Simulation summary

In$_3$Cd$_2$Li$_3$ in Immm by r2SCAN => ρ$_{ph}$(300 K) along the best-conducting direction (r2SCAN, SOC-corrected where applicable) 9.15 uOhm cm
K$_2$Sb$_4$S$_7$ in C2/c by HSE06, on the structure from r²SCAN+rVV10, of the electrons alone, at long wavelengths => birefringence Δn calculated with HSE06 0.375, HSE06 refractive index 2.515
SnIn$_2$MgAs$_4$ in I-42m by strained cells' levels (r²SCAN, without spin-orbit coupling) => hole deformation potential 1.4 eV
CaPo in Fm-3m by r2SCAN => ion-clamped dielectric constant (r²SCAN) 6.84
Cu$_3$MgSc$_2$ in P-3m1 by r2SCAN => ρ$_{ph}$(300 K) along the best-conducting direction (r2SCAN, SOC-corrected where applicable) 29.60 uOhm cm
TaCu$_3$Te$_3$S in R3m by r²SCAN, on the structure from HSEsol, of the electrons alone, at long wavelengths => n$_{r2SCAN}$ 2.809, birefringence calculated with r²SCAN 0.115
cubic CrSrO$_3$, double counting: following, bands: pbesol, kelvin: 600 by PBEsol+DMFT at 600 K, paramagnetic, with an assumed rate for phonons => ρ (paramagnetic, DMFT, T = 600 K) 220 uOhm cm, thermopower S (DMFT, PM phase, 600 K) 32 uV/K
LuAuO2 in R-3m by r²SCANh => E$_f$ -2.4 eV per atom
VSiO3 in R-3, temperature: 300 by HSE06 (remark: without scattering by spins) => lattice thermal conductivity along the most conductive direction at 300 K from the Boltzmann transport equation with HSE06 33.34 W m⁻¹ K⁻¹, κ$_L$,avg (300 K, isotopically pure, BTE, HSE06) 32.86 W m⁻¹ K⁻¹, κ$_L$ along a at 300 K (HSE06, BTE) 33.34 W m⁻¹ K⁻¹, BTE-calculated LTC along the b axis at 300 K using HSE06 33.34 W m⁻¹ K⁻¹, κ$_L$,c (300 K, BTE, HSE06) 31.65 W m⁻¹ K⁻¹
LiTiO$_5$As in Pnma by HSE06 => electronic dielectric constant 3.42, lowest optical phonon frequency at Γ 64 1/cm, maximum zone-center phonon frequency with LO-TO splitting 1030 1/cm
ZrSb in Cmcm by r2SCAN (remark: the magnetic order is undecided) => magnetic moment 0.1 μB per atom
Na6Ni3MnSb2O12 in P2 by r²SCAN+U => compression modulus 114 GPa